DFT results

| crystal | case | functional | remark | log10(k∞,max/s⁻¹) at 200 °C | log10(k∞,max/s⁻¹) at 300 °C | log10(k∞,max/s⁻¹) at 400 °C |
|---|---|---|---|---|---|---|
| gas-phase reaction Rh(C5Me5)(chd) → Rh(chd) + C5Me5 | chd: 1,3-cyclohexadiene | a collision-limit estimate on ωB97M-V//PBE0-D3(BJ) | not checked against measurements; unsure, as CCSD(T) disagrees; a structure keeps a stray imaginary mode | -25.3 | -17.1 | -11.4 |
| gas-phase reaction [Ga(OtBu)3]2 → 2 Ga(OtBu)3 | - | a collision-limit estimate on ωB97M-V//PBE0-D3(BJ) | not checked against measurements | -2.5 | 1.5 | 4.3 |
| gas-phase reaction SiH2(NH2Me) → SiH2 + MeNH2 | - | a collision-limit estimate on PBE0-D3(BJ) | not checked against measurements | 1.9 | 4.6 | 6.5 |
| gas-phase reaction Al(dmap)3 → Al(dmap)2 + dmap | dmap: 1-dimethylamino-2-propoxo | a collision-limit estimate on PBE0-D3(BJ) | not checked against measurements | -30.8 | -21.6 | -15.2 |
| gas-phase reaction Rh(Me-amd)(C2H4)2 → Rh(Me-amd)(C2H4) + C2H4 | Me-amd: N,N'-dimethylacetamidinato | a collision-limit estimate on ωB97M(2)//PBE0-D3(BJ) | not checked against measurements | -0.5 | 2.8 | 5.1 |
| gas-phase reaction TaFCl4 → TaCl4 + F | - | a collision-limit estimate on r²SCAN-D4//PBE0-D3(BJ) | not checked against measurements | -40.8 | -30.7 | -23.6 |
| gas-phase reaction HfCl3(OH) → HfCl3 + OH | - | a collision-limit estimate on PBE0-D3(BJ) | not checked against measurements | -42.2 | -31.9 | -24.7 |
| gas-phase reaction TaF4Cl → TaF3Cl + F | - | a collision-limit estimate on r²SCAN-D4//PBE0-D3(BJ) | not checked against measurements | -45.7 | -34.6 | -26.8 |
| gas-phase reaction Si(NHiPr)(OMe)3 → Si(OMe)3 + NHiPr | - | a collision-limit estimate on ωB97M-V//PBE0-D3(BJ) | not checked against measurements | -31.1 | -22.1 | -15.8 |
| gas-phase reaction SeMe(iBu) → SeMe + iBu | - | a collision-limit estimate on ωB97M-V//PBE0-D3(BJ) | not checked against measurements | -9.1 | -4.1 | -0.7 |
| gas-phase reaction Mo(NtBu)2(OtBu)2 → Mo(NtBu)2(OtBu) + OtBu | - | a collision-limit estimate on r²SCAN-D4//PBE0-D3(BJ) | not checked against measurements | -21.2 | -13.7 | -8.4 |
| the gas-phase reaction Sn(NMe2) → Sn + NMe2 | - | a collision-limit estimate on ωB97M(2)//PBE0-D3(BJ) | not checked against measurements; spin-orbit coupling is treated only roughly | -10.2 | -5.7 | -2.4 |
| the gas-phase reaction BCl2(NHiPr) → BCl2 + NHiPr | - | a collision-limit estimate on r²SCAN-D4//PBE0-D3(BJ) | not checked against measurements | -36.6 | -26.7 | -19.7 |
| gas-phase reaction GaCl2(NHEt) → GaCl2 + NHEt | - | a collision-limit estimate on r²SCAN-D4//PBE0-D3(BJ) | not checked against measurements | -15.1 | -9.1 | -4.9 |
| gas-phase reaction GeMe3(OMe) → GeMe3 + OMe | - | a collision-limit estimate on r²SCAN-D4//PBE0-D3(BJ) | not checked against measurements | -21.6 | -14.5 | -9.6 |
| gas-phase reaction Co(CO)2(NO)(NCMe) → Co(CO)2(NO) + MeCN | NCMe: acetonitrile | a collision-limit estimate on PBE0-D3(BJ) | not checked against measurements | 7.4 | 9.2 | 10.5 |
| gas-phase reaction Ta(SiCl3)Cl4 → TaCl4 + SiCl3 | - | a collision-limit estimate on PBE0-D3(BJ) | not checked against measurements | -0.9 | 2.6 | 5.1 |
| gas-phase reaction SiCpMe3 → SiMe3 + Cp | - | a collision-limit estimate on ωB97M-V//PBE0-D3(BJ) | not checked against measurements | -16.3 | -10.0 | -5.7 |
| gas-phase reaction SiMe3(nPr) → SiMe3 + nPr | - | a collision-limit estimate on ωB97M(2)//PBE0-D3(BJ) | not checked against measurements | -21.8 | -14.5 | -9.3 |
| the gas-phase reaction Zn(guan)2 → Zn(guan) + guan | guan: N,N'-diisopropyl-2-dimethylamidoguanidinato | a collision-limit estimate on ωB97M(2)//PBE0-D3(BJ) | not checked against measurements | -20.9 | -13.4 | -8.2 |
| the gas-phase reaction Hf(NH2)(OMe)3 → Hf(OMe)3 + NH2 | - | a collision-limit estimate on ωB97M-V//PBE0-D3(BJ) | not checked against measurements | -28.5 | -20.2 | -14.4 |
| the gas-phase reaction MnCp(C2H4)(CO)2 → MnCp(C2H4)(CO) + CO | - | a collision-limit estimate on ωB97M(2)//PBE0-D3(BJ) | not checked against measurements; far from the other functionals | -10.2 | -5.1 | -1.5 |
| the gas-phase reaction FeCpCl(CO)2 → FeCl(CO)2 + Cp | - | a collision-limit estimate on r²SCAN-D4//PBE0-D3(BJ) | not checked against measurements; a ground state's spin is unsure | -11.1 | -5.4 | -1.3 |
| gas-phase reaction NbCl4(NHMe) → NbCl4 + NHMe | - | a collision-limit estimate on r²SCAN-D4//PBE0-D3(BJ) | not checked against measurements | -9.1 | -4.3 | -0.8 |